Computed values

hybrid DFT (HSE06) run on orthorhombic KAs2BrCl6 [Cmc2_1, no. 36] finished: theoretical minimum vertical gap between the valence and conduction bands = 3.81 eV